Calculations on the thallium manganese cobalt bromide Tl2MnCoBr6 (P-3m1) (+2.25% (0001) biaxial strain, out-of-plane dimension fixed) with PBE (remark: doubtful) yield a spin polarization near E_F of -68.52 %.